Task: estimate the harmonic transition-state theory on optB88-vdW//rev-vdW-DF2 result for the reaction Al(CH3CH(CH2)CH3)(CH3O)* → Al(CH3CH(CH2)CH3)* + CH3O* on Al-terminated D023-ZrAl3(110) (remark: the same calculation in rev-vdW-DF2 missed its lab check on barriers).
Answer: log10(kf/s⁻¹) at 200 °C 5.6, log10(kf/s⁻¹) at 300 °C 6.8, log10(kf/s⁻¹) at 400 °C 7.6 and log10 of the reverse rate constant in s⁻¹ at 300 °C, per site at unit coverages 8.9

Task: estimate the harmonic transition-state theory on optB88-vdW//rev-vdW-DF2 result for the loss of one Cl atom from adsorbed HfH(NH)Cl to the Hf/N-terminated HfN(100) surface, leaving HfH(NH)* and Cl* (remark: the same calculation in rev-vdW-DF2 missed its lab check on barriers).
Answer: log10(kf/s⁻¹) at 200 °C 3.2, log10(kf/s⁻¹) at 300 °C 4.9, log10(kf/s⁻¹) at 400 °C 6.1 and log10 of the reverse rate constant in s⁻¹ at 300 °C, per site at unit coverages 8.3

Q: What does harmonic transition-state theory on rev-vdW-DF2 give for the reaction MoHCp(CO)3* + H* → MoCp(CO)3* + H2* on Mo(110) precovered with 11.4 H per nm² (slab area 1.75 × 10⁻¹⁴ cm² per cell) (remark: this method missed its lab check on clean surfaces' barriers; it may split as it lands; the barrier may be far too high, as the path may not begin at the reactant's lowest pose; only an estimate, as no saddle converged; may be too fast, as any rise to the separated fragments isn't counted)?
A: The log10 of the forward rate constant in s⁻¹ at 200 °C, per site at unit coverages is 2.2, the log10 of the forward rate constant in s⁻¹ at 300 °C, per site at unit coverages is 4.0 and the log10 of the forward rate constant in s⁻¹ at 400 °C, per site at unit coverages is 5.2.

Q: What does harmonic transition-state theory on RPBE//rev-vdW-DF2 give for Al(CH3)2Cl* → Al(CH3)2* + Cl* on Al/Rh-terminated RhAl(110) with 3.0 preadsorbed PF3 per nm² (slab area 1.01 × 10⁻¹⁴ cm² per cell) (remark: the saddle has no imaginary mode on a rigid slab; may be too fast, as any rise to the separated fragments isn't counted; the reactant is unbound in this method, so this means little)?
A: The log10(kf/s⁻¹) at 200 °C is 11.5, the log10(kf/s⁻¹) at 300 °C is 11.7 and the log10(kf/s⁻¹) at 400 °C is 11.9.

Q: What does harmonic transition-state theory on optB88-vdW//rev-vdW-DF2 give for the reaction Ir(cod)(Cp)* → Ir(cyclo[CCHCHCHCH])(cod)* + H* on Ir(111) precovered with 5.6 CO per nm² (1.61 nm² cell, cod: 1,5-cyclooctadiene) (remark: the same calculation in rev-vdW-DF2 missed its lab check on clean surfaces' barriers; the barrier may be too low, as DFT didn't follow the whole path; may be too fast, as any rise to the separated fragments isn't counted)?
A: The log10(kf/s⁻¹) at 200 °C is 12.9, the log10(kf/s⁻¹) at 300 °C is 12.9 and the log10(kf/s⁻¹) at 400 °C is 12.8.

Task: estimate the harmonic transition-state theory on rev-vdW-DF2 result for the reaction Ru(cymene)(chd)* + O* → Ru(cymene)* + cyclo[CH(O)CH2CH2CHCHCH]* on Ru(10-11) (chd: 1,3-cyclohexadiene, cymene: p-cymene) (remark: this method missed its lab check on barriers; the path may rise further; a much lower path may exist; only an estimate, as no saddle converged).
Answer: log10 of the forward rate constant in s⁻¹ at 200 °C, per site at unit coverages -7.0, log10 of the forward rate constant in s⁻¹ at 300 °C, per site at unit coverages -3.4, log10 of the forward rate constant in s⁻¹ at 400 °C, per site at unit coverages -0.9 and log10 of the reverse rate constant in s⁻¹ at 300 °C, per site at unit coverages -22.7

Q: What does harmonic transition-state theory on RPBE//rev-vdW-DF2 give for the reaction Al(CH3)2Cl* → Al(CH3)Cl* + CH3* on Al-terminated RuAl(100) precovered with 6.5 CH3 per nm² (slab area 1.07 × 10⁻¹⁴ cm² per cell) (remark: an adsorbed state may be short-lived; the saddle has no imaginary mode on a rigid slab; the layer rearranges into a higher form than its reference, and a lower one may exist; may be too fast, as any rise to the separated fragments isn't counted; the reactant is unbound in this method, so this means little)?
A: The log10(kf/s⁻¹) at 200 °C is -19.3, the log10(kf/s⁻¹) at 300 °C is -14.1 and the log10(kf/s⁻¹) at 400 °C is -10.5.

Q: What does harmonic transition-state theory on rev-vdW-DF2 give for Ta(CH3)3(NH2)Cl2* → Ta(CH3)3Cl2* + NH2* on the N-terminated ε-TaN(10-11) surface (remark: this method missed its lab check on barriers; a bond is so stretched that an adsorbate may be little more than its pieces; a pose with a barely broken bond is lower; the barrier may be too low, as DFT didn't follow the whole path)?
A: The log10(kf/s⁻¹) at 200 °C is 12.0, the log10(kf/s⁻¹) at 300 °C is 12.2 and the log10(kf/s⁻¹) at 400 °C is 12.4.